Simulation summary

Task: estimate the r2SCAN meta-GGA result for pseudowollastonite-type strontium germanate.
Answer: nearest neighbours (Ge–O) 1.71 Å and nearest neighbours (Sr–O) 2.45 Å